OFR2 predicts that cubic Co<sub>8</sub>Fe<sub>4</sub>SiGe<sub>3</sub> (Pm-3m, cubic) has a calculated VBM–CBM gap of 0.00 eV.
r2SCAN+SOC gives the (11-20) face of trigonal InSnSb (P3m1, trigonal) (6.4 Å thick film) a calculated VBM–CBM gap of 0.00 eV.
DFT-HSE06 predicts that the (100) surface of Hf4Rh3Zn (I4/mmm) (9.2 Å film) has a calculated VBM–CBM gap of 0.00 eV.
r2SCAN+D4 gives monoclinic Bi<sub>2</sub>In<sub>2</sub>GaSbSe<sub>9</sub> (Cm, monoclinic) (remark: doubtful: the cells may differ in a second way, such as a distortion that only some of them made, so their differences needn't come from the stated change) a calculated VBM–CBM gap of 0.66 eV.
DFT-HSE06 gives the (110) face of monoclinic Ag<sub>4</sub>CuAl<sub>3</sub> (P2/m, monoclinic) (7.4 Å thick film) a calculated VBM–CBM gap of 0.00 eV.
rSCAN gives orthorhombic CdHg<sub>2</sub>STe<sub>2</sub> (Imm2, orthorhombic) a calculated VBM–CBM gap of 0.00 eV.
HSE12 predicts that the (001) face of tetragonal RhGa<sub>4</sub> (P-42<sub>1</sub>c, tetragonal) (6.5 Å thick film) has a calculated VBM–CBM gap of 0.00 eV.
DFT-r2SCAN predicts that the (010) face of orthorhombic Ca<sub>6</sub>PdAu<sub>5</sub> (Cmmm, orthorhombic) (22.6 Å thick film) has a calculated VBM–CBM gap of 0.00 eV.
DFT-HSE06 gives the (001) face of monoclinic Ba<sub>2</sub>Mg<sub>2</sub>ScBi<sub>4</sub> (C2/m, monoclinic) (14.4 Å thick film) a calculated VBM–CBM gap of 0.00 eV.
DFT-PBEsol gives tetragonal NaLiBa<sub>2</sub>Nb<sub>4</sub>O<sub>12</sub> (I4/mmm, tetragonal) a calculated VBM–CBM gap of 0.00 eV.
r2SCAN+D3(BJ) predicts that a 2D sheet of monoclinic HfSTe (P2/m, monoclinic) (1L) has a calculated VBM–CBM gap of 0.00 eV.
DFT-HSE06 predicts that the (101) face of tetragonal SrLa<sub>3</sub>Zn<sub>2</sub> (P4/mmm, tetragonal) (10.9 Å thick film) has a calculated VBM–CBM gap of 0.00 eV.
DFT-HSE06 gives the (11-20) surface of BaPtGa2 (R-3m) (8.6 Å film) a calculated VBM–CBM gap of 0.00 eV.
DFT-PBEsol gives the (11-20) face of hexagonal CoCuSn<sub>2</sub> (P-6m2, hexagonal) (4.0 Å thick film) a calculated VBM–CBM gap of 0.00 eV.
DFT-HSE06 predicts that TiNb3Co4Cu2 (Amm2) has a calculated VBM–CBM gap of 0.00 eV.
HSE03 gives monoclinic Nb<sub>2</sub>WMo<sub>6</sub> (C2/m, monoclinic) a calculated VBM–CBM gap of 0.00 eV.
DFT-HSE06 gives monoclinic Mg<sub>3</sub>Pb<sub>4</sub>Se<sub>7</sub> (C2/m, monoclinic) a calculated VBM–CBM gap of 1.27 eV.
DFT-r2SCAN gives the (101) face of tetragonal Ba<sub>9</sub>In<sub>4</sub> (I4/m, tetragonal) (5.4 Å thick film) a calculated VBM–CBM gap of 0.00 eV.
HSE03 predicts that the (100) surface of SrMgZn (P4/nmm) (9.0 Å film) has a calculated VBM–CBM gap of 0.00 eV.
DFT-r2SCAN gives the (100) surface of VIr8Ni2 (C2/m) (19.5 Å film) a calculated VBM–CBM gap of 0.00 eV.
DFT-HSE06 gives the (100) face of barite-type KBF<sub>4</sub> (13.0 Å thick film) a calculated VBM–CBM gap of 9.14 eV.
DFT-HSE06 gives the (010) face of orthorhombic K<sub>2</sub>Ni<sub>3</sub>S<sub>4</sub> (Fddd, orthorhombic) (9.9 Å thick film) a calculated VBM–CBM gap of 0.00 eV.
DFT (LDA) gives tetragonal VNiGa (I4mm, tetragonal) a calculated VBM–CBM gap of 0.00 eV.
MS1 predicts that monoclinic Cd<sub>8</sub>Se<sub>3</sub>STe<sub>4</sub> (Pm, monoclinic) has a calculated VBM–CBM gap of 0.45 eV.
DFT-PBEsol predicts that the (001) face of monoclinic Ba<sub>3</sub>Cu<sub>2</sub>Si<sub>4</sub> (C2/m, monoclinic) (8.7 Å thick film) has a calculated VBM–CBM gap of 0.00 eV.
DFT-r2SCAN gives the (100) face of tetragonal NbW<sub>2</sub>Mo<sub>4</sub> (I4mm, tetragonal) (7.9 Å thick film) a calculated VBM–CBM gap of 0.00 eV.
DFT-PBEsol predicts that MgSc4PdCu2 (R-3m) has a calculated VBM–CBM gap of 0.00 eV.
DFT-HSE06 predicts that orthorhombic BaPb<sub>4</sub>Te<sub>4</sub>S (Immm, orthorhombic) has a calculated VBM–CBM gap of 1.41 eV.
DFT (LDA) gives orthorhombic Ga<sub>3</sub>N<sub>2</sub>P (Imm2, orthorhombic) a calculated VBM–CBM gap of 0.00 eV.
DFT-HSE06 predicts that the (101) face of tetragonal MgZr<sub>5</sub>Zn<sub>4</sub> (P4/mmm, tetragonal) (6.5 Å thick film) has a calculated VBM–CBM gap of 0.00 eV.
PBEsol+DMFT gives monoclinic RhMnNi<sub>2</sub>Se<sub>8</sub> (C2/m, monoclinic) (remark: not the ground state) a calculated VBM–CBM gap of 0.00 eV.
DFT-PBEsol predicts that the (001) surface of LaZrCu (Cmcm) (4.9 Å film) has a calculated VBM–CBM gap of 0.00 eV.